monoclinic HfO2 (P21/c), interstitial H next to interstitial H, net spin 0 μB at charge 0 and 1 μB at charge -1
functional: HISS + one-dimensional multiphonon theory with HSE06 coupling
remark: one charge is never the lowest (negative U); one vibration describes it poorly; from an extrapolated curve; such values missed their lab check badly, and real capture can be far faster
direct nonradiative multiphonon electron capture cross section at T = 300 K, initial charge state 0: 3.9e-21 cm²

β-Si3N4 (P63/m), interstitial Ag, net spin 1 μB at charge -2 and 0 μB at charge -3
functional: HSE06 + one-dimensional multiphonon theory
remark: one charge is never the lowest (negative U); the repulsion is overstated; such values missed their lab check badly, and real capture can be far faster
direct nonradiative multiphonon electron capture cross section at T = 300 K, initial charge state -2: 2.2e-21 cm²
direct nonradiative multiphonon electron capture cross section at T = 150 K, initial charge state -2: 7.4e-23 cm²
direct nonradiative multiphonon electron capture cross section at T = 450 K, initial charge state -2: 1e-20 cm²
electron trapping coefficient at 300 K via direct multiphonon emission, trap charge state -2 prior to capture: 3.1e-14 cm³/s
Ea of the electron capture cross section around 300 K, defect initially in charge state -2: 0.11 eV